Calculated properties

According to DFT (r2SCAN), SrGa2P2 in P63/mmc has a distance to the next valence band of 1.35 eV.

According to r2SCAN+rVV10, Cs2NaLuAs2 in Ibam has a field gradient Vzz (As) of 6.99 ×10²¹ V/m², a field gradient's asymmetry (As) of 0.26, a quadrupole coupling size (As) of 52.6 MHz and a highest NQR line (As) of 26.6 MHz.

At the DFT (r2SCAN) level, Ca2MgAu3Al4 in P-4m2 shows a nearest neighbours (Au–Al) of 2.51 Å, a nearest neighbours (Mg–Al) of 2.71 Å and a nearest neighbours (Ca–Al) of 3.26 Å.

At the r2SCAN shifted to the HSE06 gap level, CsMgCoH6 in P312 shows an onset of direct absorption at 1 per μm of 4.31 eV, a calculated onset above band gap of 0.14 eV, an onset of direct absorption at 10 per μm of 5.65 eV, a direct absorption at 589 nm of 0.00 per μm and an efficiency of an ideal solar cell 0.5 μm thick by direct absorption of 0.0 %.